{"formula": "IrSbS", "sg": "Pmn21, orthorhombic", "xc": "DFT-LDA", "remark": "doubtful", "average electron effective mass [m0]": 0.49}
{"formula": "Mg2Co", "sg": "P6222", "xc": "r2SCAN meta-GGA", "remark": "doubtful: it includes the strain energy of another functional's geometry", "enthalpy of formation [eV per atom]": 0.08}